DFT results

| formula | method | remark | result |
|---|---|---|---|
| Ir3Sc on amorphous HfO2 | r2SCAN with HSE06 band edges | a learned potential made the glass; doubtful | Schottky barrier to the valence band 3.73 eV |
| bilayer La2TeI2 | r2SCAN+rVV10 | - | work of separation W_sep 0.207 J/m^2; in-plane interlayer spring constant per unit area (k_∥) 9.56 GPa/nm; interlayer gap between outermost atomic planes 3.32 angstrom |
| film of AgAlSe₂ (101) [I4̄2d] on AgGaS₂ (101) [I4̄2d] | r2SCAN+rVV10 | - | W_sep 1.26 J/m^2; shortest distance across the interface 2.26 angstrom; interface dipole Δ 0.236 eV |
| film of Pt (111) [Fm3̄m] on NdAlO₃ (0001) [R3̄c] | r2SCAN+rVV10 | - | shortest distance across the interface 2.09 angstrom; interface dipole Δ 1.24 eV |